We ran vdW-DF on a Nb_Hf center (site 3 of 3) in Al2C3Hf5 in R-3m, #166 (6.67% Nb doping) and found that its D(E) averaged from about 0.4 eV below to about 0.4 eV above EF is 0.289 states/eV per atom.
When Al3Rh in Pm-3m, #221 is calculated with GGA-PBEsol, the D(E) averaged from about 0.4 eV below to about 0.4 eV above EF is 0.307 states/eV per atom.
When a V_Se^0 center (next to 3 Hf) in Hf3Se8Sn in P-3m1, #164 (36-site supercell) is calculated with PBE+D3(BJ), the D(E) averaged from about 0.4 eV below to about 0.4 eV above EF is 0.141 states/eV per atom.
When a Ti_Zr center in ReSiZr in P31m, #157 (sublattice concentration 1/9) is calculated with GGA-PBEsol, the D(E) averaged from about 0.4 eV below to about 0.4 eV above EF is 0.271 states/eV per atom.
We ran PBE+D3(BJ) on a P_Se center (site 1 of 3) in Hf4S2Se3Te3 in P3m1, #156 (sublattice concentration 1/9) and found that its D(E) averaged from about 0.4 eV below to about 0.4 eV above EF is 0.219 states/eV per atom.
We ran GGA-PBE on Ge3PbSi2 in F222, #22 and found that its D(E) averaged from about 0.4 eV below to about 0.4 eV above EF is 0.130 states/eV per atom.
We ran GGA-PBEsol on a Nb_W center in tetragonal Si2W ((001)-oriented, in-plane biaxial strain of +2%, 1 of 9 sites doped) and found that its D(E) averaged from about 0.4 eV below to about 0.4 eV above EF is 0.176 states/eV per atom.
When Ga4PSb3 in P-43m, #215 is calculated with DFT-LDA, the D(E) averaged from about 0.4 eV below to about 0.4 eV above EF is 0.056 states/eV per atom and the maximum phonon frequency at Γ (simulation cell) is 316.8 cm⁻¹.
We ran r2SCAN+rVV10 on a neutral Ba vacancy in BaMn2As2 in I4/mmm (25-atom cell) and found that its D(E) averaged from about 0.4 eV below to about 0.4 eV above EF is 0.324 states/eV per atom, its net spin magnetisation per cell is 0.000 Bohr magnetons and its highest spin moment of any atom is 3.572 Bohr magnetons.
We ran r²SCAN on a Nb_W center in bcc W (6.25% Nb doping) and found that its D(E) averaged from about 0.4 eV below to about 0.4 eV above EF is 0.402 states/eV per atom.
We ran optB88-vdW on NbScSe2Te2 in Pmn2_1, #31 and found that its D(E) averaged from about 0.4 eV below to about 0.4 eV above EF is 0.415 states/eV per atom.
We ran GGA-PBEsol on an Ag_Os center in hcp Os (biaxial ε∥ = +1.5% on (0001), 2.78% Ag) and found that its D(E) averaged from about 0.4 eV below to about 0.4 eV above EF is 0.590 states/eV per atom.
We ran r²SCAN on Si substituting for As in SrCu4As2 in R-3m (12.5% Si) and found that its D(E) averaged from about 0.4 eV below to about 0.4 eV above EF is 0.225 states/eV per atom.
We ran GGA-PBEsol on a Zn_Au center in AuInSn2 in P-6m2, #187 (25% Zn doping) (remark: doubtful) and found that its D(E) averaged from about 0.4 eV below to about 0.4 eV above EF is 0.517 states/eV per atom.
We ran r²SCAN on an Al_In center in Heusler Cu2InSc in Fm-3m, #225 (sublattice concentration 1/8) and found that its D(E) averaged from about 0.4 eV below to about 0.4 eV above EF is 0.334 states/eV per atom.
When the (010) surface of NiP in Pbca (6.9 Å film) is calculated with WC, the D(E) averaged from about 0.4 eV below to about 0.4 eV above EF is 0.471 states/eV per atom.
We ran GGA-PBE on Hf3N4Zr3 in Cm, #8 and found that its D(E) averaged from about 0.4 eV below to about 0.4 eV above EF is 0.581 states/eV per atom.
When a Bi_Nb center in CrNNb in P4/nmm, #129 (25% Bi doping) is calculated with r²SCAN, the D(E) averaged from about 0.4 eV below to about 0.4 eV above EF is 0.469 states/eV per atom.
When a Fe_Cu center in Al4CuW in Cmme, #67 (sublattice concentration 1/6) is calculated with GGA-PBE, the D(E) averaged from about 0.4 eV below to about 0.4 eV above EF is 0.397 states/eV per atom.
When a neutral Y vacancy in C15 YIr2 in Fd-3m (24-atom cell) is calculated with r²SCAN (remark: doubtful: the average over energy may be far from the value at the Fermi level itself, and can even change the other way), the D(E) averaged from about 0.4 eV below to about 0.4 eV above EF is 0.721 states/eV per atom.
We ran GGA-PBEsol on a Hf_Ti center in NbO6Sr2Ti in P4/mmm, #123 (sublattice concentration 1/4) and found that its D(E) averaged from about 0.4 eV below to about 0.4 eV above EF is 0.214 states/eV per atom.
We ran r²SCAN on Pt5Cu3Al2 in C2/m and found that its D(E) averaged from about 0.4 eV below to about 0.4 eV above EF is 0.461 states/eV per atom.
When Au5Sr in P6/mmm, #191 is calculated with revPBE, the D(E) averaged from about 0.4 eV below to about 0.4 eV above EF is 0.357 states/eV per atom.
We ran DFT-LDA on CHfN2Ti2 in P3m1, #156 and found that its D(E) averaged from about 0.4 eV below to about 0.4 eV above EF is 0.346 states/eV per atom.
We ran optB88-vdW on Te2Ti in C2/m, #12 and found that its D(E) averaged from about 0.4 eV below to about 0.4 eV above EF is 0.481 states/eV per atom.
When a Nb_Ta center (site 1 of 3) in N2TaV in P-6, #174 (11.1% Nb doping) is calculated with r²SCAN, the D(E) averaged from about 0.4 eV below to about 0.4 eV above EF is 0.216 states/eV per atom.
We ran r²SCAN on a V_N^0 center (next to 2 Hf and 4 Zr) in HfN2Zr in P-1, #2 (32-site supercell) and found that its D(E) averaged from about 0.4 eV below to about 0.4 eV above EF is 0.323 states/eV per atom.
When NbTiN2 in P4/mmm is calculated with GGA-PBE, the D(E) averaged from about 0.4 eV below to about 0.4 eV above EF is 0.445 states/eV per atom.
When a neutral Se vacancy in 1T-PtSe2 in P-3m1 (under +1.6% of biaxial strain in the (0001) plane, 27-atom cell) is calculated with PBE+D3(BJ), the D(E) averaged from about 0.4 eV below to about 0.4 eV above EF is 0.363 states/eV per atom.
When CoCuGe2 in Pmn2_1, #31 is calculated with GGA-PBE, the D(E) averaged from about 0.4 eV below to about 0.4 eV above EF is 0.435 states/eV per atom.
We ran GGA-PBEsol on a P_Ge center (site 2 of 3) in GeSn in P3m1, #156 (sublattice concentration 1/12) and found that its D(E) averaged from about 0.4 eV below to about 0.4 eV above EF is 0.208 states/eV per atom.
We ran GGA-PBE on a Vac_V^0 center (next to 6 N) in CN2V3 in P-3m1, #164 (24-site supercell) and found that its D(E) averaged from about 0.4 eV below to about 0.4 eV above EF is 0.649 states/eV per atom.